DFT results

harmonic transition-state theory on r2SCAN+rVV10//rev-vdW-DF2 gives the reaction Rh(cod)(Cp)* → Rh(cyclo[CCH2CH2CHCHCH2CH2CH])(Cp)* + H* on Rh(211) precovered with 1.1 (Cp) per nm² (1.78 nm² cell, cod: 1,5-cyclooctadiene) (remark: the same calculation in rev-vdW-DF2 missed its lab check on clean surfaces' barriers; the slab's lower magnetic state isn't used; may be too fast, as any rise to the separated fragments isn't counted) a log10 of the reaction probability per collision from the gas (300 °C, if the layer doesn't block it) of 0.0.

harmonic transition-state theory on r2SCAN+rVV10//rev-vdW-DF2 gives the SiH2Cl2* → SiHCl2* + H* step on RhSi(011) with Si termination, MnP prototype, axes b < a < c, and 10.1 F per nm² preadsorbed (surface cell area 1.58 nm²) (remark: the same calculation in rev-vdW-DF2 missed its lab check on clean surfaces' barriers; the layer has a lower arrangement that the search missed; the surface itself rearranges; counts from the reactant's rearranged layer; may include a further rebuilding of the surface; any barrier to entering the layer is left out) a log10 of the reaction probability per collision from the gas (300 °C, if the layer doesn't block it) of -0.6.

harmonic transition-state theory on RPBE//rev-vdW-DF2 gives HCHO* → CH2* + O* on Mo(110) precovered with 10.7 O/nm² (surface cell area 1.12 nm²) (remark: the layer has a lower arrangement that the search missed; any barrier to entering the layer is left out) a log10 of the reaction probability per collision from the gas (300 °C, if the layer doesn't block it) of -3.0.

harmonic transition-state theory on rev-vdW-DF2 predicts that the reaction CH3CH2OH* → CH3CHOH* + H* on Ru(0001) precovered with 1.3 cod per nm² (1.59 nm² cell, cod: 1,5-cyclooctadiene) (remark: this method missed its lab check on clean surfaces' barriers; any barrier to entering the layer is left out) has a log10 of the reaction probability per collision from the gas (300 °C, if the layer doesn't block it) of -3.9.

harmonic transition-state theory on rev-vdW-DF2 gives the reaction Ir(C2H4)2(Cp)* → Ir(cyclo[CCHCHCHCH])(C2H4)2* + H* on Ir(111) precovered with 3.7 NH per nm² (surface cell area 1.61 nm²) (remark: this method missed its lab check on clean surfaces' barriers; the layer has a lower arrangement that the search missed; the layer rearranges into a lower form than its reference; the search may have missed a lower arrangement of the layer; any barrier to entering the layer is left out; may be too fast, as any rise to the separated fragments isn't counted) a log10 of the reaction probability per collision from the gas (300 °C, if the layer doesn't block it) of -0.1.

harmonic transition-state theory on RPBE//rev-vdW-DF2 gives dissociation of adsorbed SiH3N(CH3)2 into SiH2N(CH3)2* and H* on Si-terminated CoSi2(111) bearing 6.3 CH2CHCH2 per nm² (surface cell area 1.12 nm²) (remark: the surface itself rearranges; the search may have missed a lower arrangement of the layer; no saddle, and the path may rise further; may be too fast, as any rise to the separated fragments isn't counted) a log10 of the reaction probability per collision from the gas (300 °C, if the layer doesn't block it) of -30.8.

harmonic transition-state theory on rev-vdW-DF2 predicts that the reaction SiH2I2* → SiH2I* + I* on Si-terminated NbSi2(10-12) precovered with 5.2 I per nm² (1.53 nm² cell) (remark: this method missed its lab check on clean surfaces' barriers; a lower path, on which other bonds change too, may exist) has a log10 of the reaction probability per collision from the gas (300 °C, if the layer doesn't block it) of -8.5.

harmonic transition-state theory on RPBE//rev-vdW-DF2 gives the bond scission step Co(CH2CHCH2)(CO)3* → Co(CH2CHCH)(CO)3* + H* on the Co/Si-terminated (100) facet of CoSi at an initial coverage of 6.4 Cl* per nm² (surface cell area 1.56 nm²) (remark: the barrier may be too high, as the path starts above the reactants' lowest state; the surface itself rearranges; the layer rearranges into a higher form than its reference, and a lower one may exist; any barrier to entering the layer is left out; may be too fast, as any rise to the separated fragments isn't counted) a log10 of the reaction probability per collision from the gas (300 °C, if the layer doesn't block it) of -30.3.

harmonic transition-state theory on RPBE//rev-vdW-DF2 gives the reaction Al(CH3)2Cl* → Al(CH3)2* + Cl* on Al-terminated Al3Ta(110) precovered with 8.6 C per nm² (1.4 nm² cell) (remark: the layer has a lower arrangement that the search missed; the surface itself rearranges; may include a further rebuilding of the surface; further bonds break past the saddle) a log10 of the reaction probability per collision from the gas (300 °C, if the layer doesn't block it) of 0.0.

harmonic transition-state theory on r2SCAN+rVV10//rev-vdW-DF2 gives the reaction Ru(chd)(CO)3* → Ru(chd)(CO)2* + CO* on Al-terminated RuAl(100) precovered with 1.9 CH3CH(CH2)CH3 per nm² (1.61 nm² cell, chd: 1,3-cyclohexadiene) (remark: the same calculation in rev-vdW-DF2 missed its lab check on clean surfaces' barriers; any barrier to entering the layer is left out; DFT didn't follow the whole path; may be too fast, as any rise to the separated fragments isn't counted) a log10 of the reaction probability per collision from the gas (300 °C, if the layer doesn't block it) of 0.0.